Simulation summary

Compound  Symmetry  System  Method  Result
orthorhombic Co7ZnB4  Pmm2  -  r2SCAN meta-GGA  ρ$_{calc}$ 8.00 g/cm3; energy above the convex hull of competing phases 87 meV/atom; cohesive energy 5.06 eV/atom; DOS(E$_{F}$) 0.46 per eV per atom
tetragonal CuSc$_{6}$N$_{4}$  I4/mmm  -  r2SCAN meta-GGA  mean atomic volume 13.4 Å³ per atom
cubic Ti$_{2}$WRe (2 1 0) surface  Fm$\bar{3}$m  -  DFT (PBEsol)  surface energy 2.79 J m⁻²
orthorhombic CaN$_{4}$  Pnma  -  DFT (PBEsol)  formation energy per atom -0.31 eV/atom
hexagonal Re$_{6}$RuPt  P$\bar{6}$m2  -  r2SCAN meta-GGA  mean atomic volume 14.5 Å³ per atom
phenacite-type LiZnVO4  -  -  r2SCAN+U  mean atomic volume 13.0 Å³ per atom
YGe3  Cmcm  start: PBEsol  G₀W₀@PBEsol  electron lifetime at 2 eV (G0W0 on PBEsol) 15.5 fs; electron inelastic mean free path at 2 eV (G0W0 on top of PBEsol) 9.6 nm; hole lifetime at 2 eV (G0W0 on PBEsol) 8.3 fs; hole IMFP at 2 eV from PBEsol-based G0W0 4.4 nm; electron inelastic mean free path at 5 eV (G0W0 on top of PBEsol) 1.3 nm
FeAlN2  P-4m2  (114) surface  r2SCAN meta-GGA  ionization energy 4.47 eV
trigonal Lu$_{3}$BiSb$_{2}$  P$\bar{3}$m1  -  r2SCAN meta-GGA  formation energy per atom -1.11 eV/atom
sulvanite-type Cu$_{3}$VTe$_{4}$  P$\bar{4}$3m  temperature: 300  r2SCAN meta-GGA  max. principal κ$_{L}$ (300 K, BTE, r2SCAN) 6.44 W/m-K; directionally averaged lattice thermal conductivity κ$_{l}$ at 300 K for a monoisotopic composition (Peierls–Boltzmann equation, r2SCAN) 6.59 W/m-K; four-phonon scattering rate of heat-carrying phonons normalized to their total rate at 300 K (Boltzmann equation, r2SCAN functional) 12.1 %; thermal-conductivity-weighted median phonon mean free path at 300 K from r2SCAN BTE calculations 100.6 nm; phononic thermal conductivity κ$_{ph}$ parallel to the crystallographic a axis at 300 K from the BTE at the r2SCAN level 6.44 W/m-K; lattice contribution to the thermal conductivity along b at 300 K (Boltzmann transport, r2SCAN meta-GGA) 6.44 W/m-K
cubic CaPt$_{3}$S$_{4}$  Pm$\bar{3}$n  -  r2SCAN+rVV10  K$_{0}$ 136 GPa
PtTe2  P-3m1  spin-orbit: if heavy  the bands' velocities (r2SCAN, with PBEsol's spin-orbit correction)  ħω_p (r2SCAN, incl. any SOC correction) 3.39 eV